{"formula": "hexagonal Pd2Ge(10-10) slab", "sg": "No. 189", "case": "thickness t = 11.6 Å", "xc": "PET-MAD-S 1.6 (machine-learned potential)", "surface energy σ [J/m^2]": 1.39}
{"formula": "HgCo2Ti(110) slab", "sg": "No. 225", "case": "thickness t = 8.6 Å", "xc": "r²SCAN", "surface energy σ [J/m^2]": 1.73}
{"formula": "rock-salt NiH(110) slab", "case": "thickness t = 3.9 Å", "xc": "PBEsol", "surface energy σ [J/m^2]": 2.11}
{"formula": "TaLiO3(100) slab", "sg": "No. 63", "case": "thickness t = 6.6 Å", "xc": "MACE-MPA-0+D3(BJ) (machine-learned potential)", "surface energy σ [J/m^2]": 0.33}
{"formula": "PdPtSi2(100) slab", "sg": "No. 31", "case": "thickness t = 5.3 Å", "xc": "PBE", "surface energy σ [J/m^2]": 1.34}
{"formula": "perovskite CrYO3(001) slab", "case": "thickness t = 10.4 Å", "xc": "PBEsol", "remark": "not the ground state", "surface energy σ [J/m^2]": 1.65}
{"formula": "TiHf2CN2(001) slab", "sg": "No. 139", "case": "thickness t = 13.7 Å", "xc": "r²SCAN+SOC", "remark": "doubtful: it includes the strain energy of another functional's geometry", "surface energy σ [J/m^2]": 1.17}
{"formula": "NbTiSi2(100) slab", "sg": "No. 71", "case": "thickness t = 5.4 Å", "xc": "PBE", "surface energy σ [J/m^2]": 1.93}
{"formula": "ordered Sc0.5In0.5N(010) slab", "sg": "No. 59", "case": "thickness t = 9.0 Å", "xc": "PET-MAD-S 1.6 (machine-learned potential)", "surface energy σ [J/m^2]": 1.11}
{"formula": "AgCo(11-20) slab", "sg": "No. 187", "case": "thickness t = 8.0 Å", "xc": "PBEsol", "surface energy σ [J/m^2]": 1.20}
{"formula": "RhPt2(0001) slab", "sg": "No. 164", "case": "thickness t = 6.8 Å", "xc": "PBEsol", "remark": "doubtful: it includes the strain energy of another functional's geometry", "surface energy σ [J/m^2]": 1.83}
{"formula": "ordered Cd0.5Zn0.5Se0.5Te0.5(11-20) slab", "sg": "No. 160", "case": "thickness t = 8.4 Å", "xc": "PET-OMat-S (machine-learned potential)", "surface energy σ [J/m^2]": 0.11}
{"formula": "GdLi", "sg": "Pm-3m", "case": "(110) surface, 5.2 Å film", "xc": "MACE-MPA-0 (machine-learned potential)", "surface energy σ [J/m^2]": 0.74}
{"formula": "PdHfSi(010) slab", "sg": "No. 62", "case": "thickness t = 7.8 Å", "xc": "PBE", "surface energy σ [J/m^2]": 2.24}
{"formula": "CdZn", "sg": "P-6m2", "case": "(11-20) surface, 10.2 Å film", "xc": "r²SCAN", "remark": "doubtful: it includes the strain energy of another functional's geometry", "surface energy σ [J/m^2]": 0.57}
{"formula": "ordered Mg0.75Zn0.25S(110) slab", "sg": "No. 123", "case": "thickness t = 5.1 Å", "xc": "MACE-MPA-0 (machine-learned potential)", "surface energy σ [J/m^2]": 0.32}